Computed values

Sc-doped polar orthorhombic Hf0.5Zr0.5O2 (Pca2₁) with Sc on 6.25% of cation sites and charge-compensating vacancies on 1.56% of O sites, (001) film, in-plane biaxial strain -3%, a single quasi-random Hf15Zr15Sc2O63 configuration
functional: DFT (LDA)
remark: not checked against measurements
lattice parameter a: 5.031 Å
unit-cell dimension along the b axis: 4.846 Å
lattice constant c: 5.136 Å

gaseous Ti(NMe2)2(OH)⁻, singlet, anion of: bis(dimethylamido)(hydroxo)titanium
functional: ωB97X-D3(BJ)
remark: a ground state's spin is unsure
Ti partial atomic charge (Hirshfeld): 0.13 e
Hirshfeld charge q(NMe2) of each dimethylamido ligand: -0.38 e
Hirshfeld partial charge of the OH fragment: -0.35 e

hydroxylated α-cristobalite SiO2(101) (single silanols, 4.9 OH/nm²), surface O atom (bonded to H, and to C of the adsorbate; accepting an H bond from O, donating an H bond to O; 1.2 Å above the adsorbate-free surface's top heavy atom) beside reacted MeCHO (turned into C2H5O2 (with OH from the slab, on Si)), adsorbate coverage of 0.61 per nm²
functional: r2SCAN ΔSCF on r2SCAN+rVV10 geometries
remark: its lab check passed, but had no case like this; other products may be lower
O 1s XPS binding energy referred to the vacuum level of the surface before adsorption and calibrated to a single measured peak: 538.55 eV
oxygen 1s core-electron binding energy shift (ΔCEBE) from the same level in the substrate: 0.58 eV
O 1s core-level shift excluding final-state screening, relative to the same line of the substrate: 0.18 eV
final-state contribution to the O 1s core-level shift relative to the substrate peak: 0.40 eV

a-In2O3, O atom (bonded to 4 In at 2.12 to 2.25 Å), non-defective cell, melt-quench realization 1
functional: LAK on r2SCAN geometries
remark: such values missed their lab check; a learned potential made the glass
¹⁷O C_Q: -2.33 MHz

O-vacancy defect in an a-In-Ga-O film composition of In:Ga = 3:1 (atomic), 180-atom model no. 3
functional: HSE06 + transition-state theory with r2SCAN prefactors
remark: a learned potential made the glass; not checked against measurements
Ea of defect diffusion in charge state +2, 100–400 °C: 1.27 eV
log10 of the diffusion pre-exponential factor D0 in cm²/s, charge state +2, 100 to 400 °C: -1.3

C (Fd-3m), interstitial Fe
functional: DFT (r2SCAN)
Bader charge on Fe for defect charge state q = +2: 0.87 e
Bader charge on Fe for defect charge state q = +1: 0.85 e
Bader charge on Fe for defect charge state q = 0: 0.83 e
Bader charge on Fe for defect charge state q = -1: 0.74 e
Bader charge on Fe for defect charge state q = -2: 0.67 e

freestanding HfO2 membrane with (110) faces and 8 cation layers, derived from the polar oIII polymorph (Pca2_1), polar c axis, 1 O adsorbed as peroxide per 36 Å² cell on each surface
functional: r2SCAN+rVV10
remark: not checked against measurements
mean cation Bader charge QB in cation layer 7 from the higher-vacuum-level side: 2.65 e
mean cation Bader charge QB in cation layer 8 from the higher-vacuum-level side: 2.60 e

amorphous In-Zn-O with In:Zn = 1:1, O atom (bonded to 4 In; 3.59 Å from the defect) at interstitial H (charge +1; as a hydroxyl; nearest metals In at 2.6 Å, In at 2.6 Å, In at 2.7 Å, In at 2.8 Å and In at 2.8 Å)
functional: DFT (r2SCAN)
remark: such values missed their lab check; a learned potential made the glass; includes a lasting rearrangement of the glass
¹⁷O C_Q: -1.31 MHz
ηQ: 0.46